{"compound": "Si diffusion along the Σ11 (113)[1-10] symmetric tilt grain boundary in bcc Mo", "method": "RPBE", "remark": "the same calculation in r2SCAN missed its lab check", "ΔE for moving the solute from its most stable bulk Mo site to the segregation site (negative = downhill) [eV]": -1.26}